DFT results

the gas-phase dissociative ionization e⁻ + MgCl(OtBu) → MgCl + OtBu⁺ (rearranged) + 2 e⁻; ωB97M-V//ωB97X-D3(BJ) (remark: not checked against measurements); thermochemical threshold at 0 K: 9.98 eV
o-hafnium dioxide (Pca2$_1$), interstitial vanadium diffusion, path: the lowest for long-range travel along one line, charge +2; GGA-PBEsol (remark: depends on the cell's size; the supercell may bias an open shell's anisotropy; not checked against measurements); biaxial strain sensitivity of the activation energy for migration, (001) plane, tension positive: 47 meV/%; strain sensitivity of the diffusion (migration) barrier, ∂E$_m$/∂ε, uniaxial stress along [100], tension positive: 23 meV/%
Hf(NH$_3$)F(ads) on HfN(100) with Hf/N termination; rev-vdW-DF2 (remark: this method missed its lab check; the program warned about an electronic state); reaction energy to form it from solid hafnium and gaseous HF, NH$_3$ and H$_2$: -1.89 eV
Ga$_2$Hf (I4$_1$/amd), r2SCAN lattice parameters and atomic positions; r2SCAN + Boltzmann transport with a constant mean free path (remark: this method missed its lab check; the bands' parts of the mean Hall coefficient nearly cancel, so unequal scattering could change even its sign); n$_H$(295 K) from the magnitude of the mean Hall coefficient: 5.34 ×10²² cm⁻³; Hall mobility at 295 K normalized to a 1 nm mean free path: 0.648 cm² V⁻¹ s⁻¹